Computed values

Calculations on monoclinic YScIn2N4 (space group P21/m) with DFT-PBEsol yield a lowest zone-centre optic mode frequency (negative when imaginary) of 84.73 cm⁻¹.
With SevenNet-0+D3(BJ) (machine-learned potential), we obtain for monoclinic TlAu3O6 (space group C2/m) a lowest zone-centre optic mode frequency (negative when imaginary) of 15.40 cm⁻¹.
With DFT-PBEsol, we obtain for trigonal Ba2TiMnSe6 (space group P-3m1) (remark: not the ground state) a lowest zone-centre optic mode frequency (negative when imaginary) of -43.68 cm⁻¹.
Calculations on tetragonal CuAl2AsSe2 (space group I-4m2) with DFT-PBEsol yield a lowest zone-centre optic mode frequency (negative when imaginary) of 60.35 cm⁻¹.
With EAM (force field), we obtain for hexagonal TiAuAl (space group P-6m2) (remark: doubtful: it relaxed to a cell whose proportions differ from the given one's by over 8%) a lowest zone-centre optic mode frequency (negative when imaginary) of -30.51 cm⁻¹.
With DFT-PBEsol, we obtain for CoMnS3 (space group P21/m) a lowest zone-centre optic mode frequency (negative when imaginary) of 126.0 cm⁻¹.
Calculations on tetragonal Nb8Mn (space group I4/mmm) with DFT-PBEsol yield a lowest zone-centre optic mode frequency (negative when imaginary) of 101.7 cm⁻¹.
Calculations on trigonal RhTeBr (space group P3m1) with PET-OMat-S+D3(BJ) (machine-learned potential) yield a lowest zone-centre optic mode frequency (negative when imaginary) of 111.2 cm⁻¹.
Calculations on tetragonal Tl2PtCl5Br (space group I4mm) with MACE-MPA-0 (machine-learned potential) yield a lowest zone-centre optic mode frequency (negative when imaginary) of 20.71 cm⁻¹.
Calculations on HgBiAs (space group P3m1) with DFT-PBEsol yield a lowest zone-centre optic mode frequency (negative when imaginary) of 65.74 cm⁻¹.
Calculations on cubic MgNbCo2 (space group Fm-3m) with DFT-PBEsol yield a lowest zone-centre optic mode frequency (negative when imaginary) of 193.7 cm⁻¹.
With PET-MAD-S 1.6 (machine-learned potential), we obtain for monoclinic Ba3Cu4Sb4 (space group C2/m) a lowest zone-centre optic mode frequency (negative when imaginary) of 12.33 cm⁻¹.
With MACE-MPA-0 (machine-learned potential), we obtain for trigonal WMoC (space group P-3m1) a lowest zone-centre optic mode frequency (negative when imaginary) of 61.11 cm⁻¹.
Calculations on cubic Ta3Zn2N (space group P4132) with DFT-PBEsol yield a lowest zone-centre optic mode frequency (negative when imaginary) of 96.31 cm⁻¹.
With DFT-PBEsol, we obtain for tetragonal NbVCo2 (space group P4/mmm) a lowest zone-centre optic mode frequency (negative when imaginary) of 135.2 cm⁻¹.
With rVV10, we obtain for orthorhombic Ga2TeSe (space group Pnma) a lowest zone-centre optic mode frequency (negative when imaginary) of 14.64 cm⁻¹.
Calculations on tetragonal La5P4S (space group I4/mmm) with SevenNet-0 (machine-learned potential) yield a lowest zone-centre optic mode frequency (negative when imaginary) of 44.00 cm⁻¹.
With DFT-PBEsol, we obtain for tetragonal CdSn4Se5 (space group I4/mmm) a lowest zone-centre optic mode frequency (negative when imaginary) of 11.78 cm⁻¹.
With PET-OMAD-S (machine-learned potential), we obtain for Ba2Au6Ge3 (space group P-62m) a lowest zone-centre optic mode frequency (negative when imaginary) of 37.75 cm⁻¹.
Calculations on BaSr2RhO5 (space group Immm) with DFT-PBEsol (remark: doubtful) yield a lowest zone-centre optic mode frequency (negative when imaginary) of 50.86 cm⁻¹.
With DFT-PBEsol, we obtain for tetragonal Rb2PdH2 (space group I4/mmm) a lowest zone-centre optic mode frequency (negative when imaginary) of 45.87 cm⁻¹.
Calculations on tetragonal RuIrCuAl (space group P4mm) with MACE-MPA-0 (machine-learned potential) yield a lowest zone-centre optic mode frequency (negative when imaginary) of 121.4 cm⁻¹.
Calculations on tetragonal Sc3CoCu2 (space group P4/mmm) with PET-OMat-S (machine-learned potential) yield a lowest zone-centre optic mode frequency (negative when imaginary) of 91.63 cm⁻¹.
With PET-OMat-S (machine-learned potential), we obtain for tetragonal MnFe2B (space group I-4) a lowest zone-centre optic mode frequency (negative when imaginary) of 106.8 cm⁻¹.